{"formula": "gas-phase ion-pair formation e⁻ + Si(OMe)2(OEt) → Si(OMe)2⁺ + OEt⁻ + e⁻", "xc": "CCSD(T)//ωB97X-D3(BJ)", "remark": "not checked against measurements", "thermodynamic energy threshold E_thr at 0 K [eV]": 9.77}
{"formula": "Cl_O in a-InGaZnO₄ (cooling rate 270 K/ps)", "case": "parent site O, CN = 3: Ga 1.82 Å, In 2.14 Å, In 2.32 Å, Fermi level: CBM, references: ½Cl₂, ½O₂", "xc": "HSE06 (relaxed in HSE06)", "remark": "a learned potential made the glass; not checked against measurements; one site in one model; includes a lasting rearrangement of the glass", "formation energy in charge state +1 [eV]": 1.43}
{"formula": "Si0.5Ge0.5(100), with OH on each dimer's Si and H on its Ge, on alternate sides of the row", "case": "band of the bend of GeH bonded to Ge and two Si (2 modes per cell) at the reacting site after the step O-H* + Hf(NMe2)4 → O-Hf(NMe2)3* + HNMe2, 1.2 nm² cell", "xc": "rev-vdW-DF2", "remark": "not checked against measurements; one random arrangement of the alloy; the product may have lower forms", "integrated IR absorption intensity per cell, polarised along the surface normal [km/mol]": 1.0}
{"formula": "surface step Co(CO)₄(ads) → Co(CO)₃(ads) + CO(ads) on Al/Co-terminated CoAl(110) with a preadsorbed H coverage of 4.4 nm⁻²", "case": "periodic surface cell of 0.91 square nanometres", "xc": "rev-vdW-DF2", "remark": "this method missed its lab check on clean surfaces' barriers", "ETS − E(gas-phase reactant) [eV]": -3.75}